DFT results

Within DFT (LDA), H4PF (#186) is found to have a CBM effective mass of 0.90 m_e.
Within PET-OMAD-S (machine-learned potential), SrCuO2 (Cmcm) (-1.5% biaxial strain in the (001) plane, other dimensions held) is found to have a ΔE vs. the undeformed cell of 4.723 meV atom⁻¹ and a direction-averaged in-plane stress σip (positive for tension) of -3.779 GPa.